crystal, system, method, remark, distance d between the As at the site of attack and the leaving As [Å], d(As–H) between the attacked atom and the attacking atom from the molecule [Å], internuclear distance r between the attacking and transferred H atoms of the molecule [Å], As(leaving)–H(transferred) distance [Å]
non-crystalline As₂Se₃, "reaction As-As + H2 → As-H + H-As of one molecule with one As-As bond, at one 2.51 Å bond picked for a low transition state and as typical, with the attacked As bonded to 1 Se and 2 As, and the leaving As to 2 Se and 1 As at angles of 89° and 107° to the bond, with the molecule beside it, before it reacts", r²SCAN+rVV10, a learned potential made the glass, 2.51, 6.22, 0.75, 6.71